DFT results

monoclinic Cu4Zr2TeS5 in #8 | vdW-DF-C09 (remark: doubtful: it includes the strain energy of another functional's geometry) | energy of mixing from Cu2ZrTe3 and Cu2ZrS3 in the C2/m structure 21.44 meV/atom